Simulation summary

the reaction CHCCHC* → CCHCC* + H* on Al/Ir-terminated IrAl(110) was studied in rev-vdW-DF2 (remark: not checked against measurements), where its reaction energy relative to isolated adsorbed species, without coadsorbate interactions equals 0.43 eV.
Within RPBE//r2SCAN+rVV10, the etch step *Ti + *OH + HCl(g) → *Ti-Cl + H2O(g) (HCl turning OH into H2O; once the site has reacted with 1 HCl) on clean rutile TiO₂(110) surface (surface area of 1.15 nm² per cell) (remark: not checked against measurements; sensitive to the slab's thickness) is found to have an energy of reaction between the separated reactants and the separated products of 0.36 eV, a most favorable ΔE_r among the sites examined, with reactants and products both at infinite separation of 0.22 eV and a reaction energy from the separated reactants to the adsorbed products, before desorption of -0.48 eV.
Within optB88-vdW//rev-vdW-DF2, *NHN → *NH + *N over Ru(0001) (remark: not checked against measurements) is found to have a reaction energy relative to isolated adsorbed species, without coadsorbate interactions of -2.28 eV.
Within rev-vdW-DF2, the reaction 2 NH* → NH2* + N* on Hf/N-terminated HfN(100) (remark: not checked against measurements; the program warned about an electronic state) is found to have a reaction energy relative to isolated adsorbed species, without coadsorbate interactions of 0.31 eV.
The reaction Cl* + H* → HCl(g) (recombinative desorption) at two neighbouring top atoms (Si-Cl and Ge-H) on otherwise H-covered Si(111) (1.15 nm² cell) was studied in r2SCAN+rVV10 (remark: not checked against measurements; a state with two lone dangling bonds may have a lower, spin-polarized form), where its reaction energy ΔE_r to the isolated products equals 2.93 eV, its reaction energy with products still adsorbed equals 2.67 eV and its desorption energy of the gas-phase product equals 0.26 eV.
Within rev-vdW-DF2, the reaction cyclo[C(CH3)(O)CHCHCHCH]* → CH3C(O)CHCHCHCH* on Ir(111) (remark: not checked against measurements) is found to have a reaction energy relative to isolated adsorbed species, without coadsorbate interactions of -0.12 eV.
The reaction toluidine → C7H8N* + H* (by C-H scission; toluidine = p-toluidine) on bare W(110) surface (A = 1.13 nm² per cell) was studied in r2SCAN+rVV10 (remark: not checked against measurements), where its energy change of reaction from isolated reactants to adsorbed products equals -4.54 eV.
The reaction O-H* + WCl5 → O-WCl4* + HCl at a full inhibitor layer of bis(dimethylamino)dimethylsilane (bound by SiMe2(NMe2)2 + H* → SiC4H12N* + C2H7N; 1.8 per nm²) on amorphous Al₂O₃ surface with an OH density of 7.2 nm⁻² (A = 1.11 nm² per cell) was studied in optB88-vdW//r2SCAN+rVV10 (remark: not checked against measurements; one patch of a glass that a learned potential made; the slab has a lower form), where its energy change of reaction from isolated reactants to adsorbed products equals -1.08 eV and its E(separated products) − E(separated reactants) equals -1.05 eV.
Within RPBE//rev-vdW-DF2, HCHO(ads) → HCO(ads) + H(ads) on NiAl(110) with mixed Al/Ni termination (remark: not checked against measurements) is found to have a reaction energy relative to isolated adsorbed species, without coadsorbate interactions of 0.14 eV.
Within RPBE//rev-vdW-DF2, the dissociation of Al(CH₃CH(CH₂)CH₃)(Me-amd)* into Al(Me-amd)* and CH₃CH(CH₂)CH₃* on Al/Co-terminated CoAl(110) (Me-amd: N,N'-dimethylacetamidinate) (remark: this method puts whole depositions too far uphill) is found to have a reaction energy relative to isolated adsorbed species, without coadsorbate interactions of -0.45 eV.
Within rev-vdW-DF2, BCl_ads → B_ads + Cl_ads on the (111) surface of copper (remark: not checked against measurements) is found to have a reaction energy relative to isolated adsorbed species, without coadsorbate interactions of 1.05 eV.
the reaction CNH2* → CNH* + H* on Mo(321) was studied in RPBE//rev-vdW-DF2 (remark: not checked against measurements), where its reaction energy relative to isolated adsorbed species, without coadsorbate interactions equals -0.71 eV.
Within ωB97M-V//r2SCAN+rVV10, the reaction O-H* + O-Si(SiCl3)Cl2* → (O)2Si(SiCl3)Cl* + HCl (later ligand exchange; following O-H* + Si2Cl6 → O-Si(SiCl3)Cl2* + HCl; the grafted Si is bonded to one O of the surface; SiCl3 = trichlorosilyl) on amorphous SiO₂ surface with an OH density of 4.1 nm⁻² (A = 1.45 nm² per surface cell) (remark: not checked against measurements; may be largely strain; one patch of a glass that a learned potential made) is found to have a reaction energy ΔE_r to the isolated products of 1.01 eV, a reaction energy with products still adsorbed of 0.73 eV and a desorption energy of the gas-phase product of 0.27 eV.
Within rev-vdW-DF2, the reaction SiH4* → SiH3* + H* on Rh(111) precovered with 9.9 Si per nm² (1.01 nm² cell) (remark: not checked against measurements) is found to have a reaction energy relative to isolated adsorbed species, without coadsorbate interactions of -1.03 eV.
NH* + * → H* + N* on Al-terminated RuAl(100), with * a surface site was studied in r2SCAN+rVV10//rev-vdW-DF2 (remark: not checked against measurements), where its reaction energy relative to isolated adsorbed species, without coadsorbate interactions equals 0.50 eV.
The etch step (*Ge)SiCl3 → *GeCl + SiCl2(g) (SiCl2 leaving; once the site has reacted with 2 Cl2; Ge in place of three of the site's Si neighbours) on Si(100)-(2×1), with one Cl on each dimer atom (1.18 nm² cell) was studied in ωB97M-V//r2SCAN+rVV10 (remark: r2SCAN+rVV10 missed its lab check on desorption; includes the strain of a crowded layer), where its E_rxn to the isolated products equals 1.18 eV.